Task: estimate the r²SCAN+rVV10 result for an AuSn4(010)/Ni3P(110) junction.
Answer: separation work 1.71 J m-2, minimum distance across the interface d_min 2.54 Å and Φ(film) − Φ(substrate) -0.715 eV

Task: estimate the r²SCAN+rVV10 result for a TiN(100)/NaBr(100) junction (remark: this method failed a lab check: work of separation).
Answer: separation work 0.360 J m-2

Q: What does r²SCAN+rVV10 give for P63/mmc WSe2(0001) on Fm-3m BaO(100)?
A: The separation work is 0.422 J m-2, the minimum distance across the interface d_min is 3.55 Å and the interfacial dipole shift is 0.751 eV.

Q: What does r²SCAN+rVV10 give for a Ho(10-10)/FeS2(100) junction (remark: this method failed a lab check: work of separation)?
A: The separation work is 3.42 J m-2.

Q: What does r²SCAN+rVV10 give for a MoO3(100)/La2Zr2O7(110) junction?
A: The separation work is 0.310 J m-2, the minimum distance across the interface d_min is 2.39 Å and the interfacial dipole shift is 1.01 eV.

Q: What does r²SCAN+rVV10 give for an AlGa3N4(010) [wurtzite (11-20)]/ZnGa2S4(100) junction?
A: The separation work is 0.466 J m-2, the minimum distance across the interface d_min is 2.40 Å and the interfacial dipole shift is 0.707 eV.

Task: estimate the r²SCAN+rVV10 result for a Ca4P2O(001)/CaB2O4(101) junction.
Answer: separation work 0.847 J m-2, minimum distance across the interface d_min 2.15 Å and interfacial dipole shift -0.297 eV

Task: estimate the r²SCAN+rVV10 result for a Tl(0001)/RuO2(110) junction, fit 2.
Answer: separation work 1.35 J m-2, minimum distance across the interface d_min 2.25 Å and Φ(film) − Φ(substrate) -1.98 eV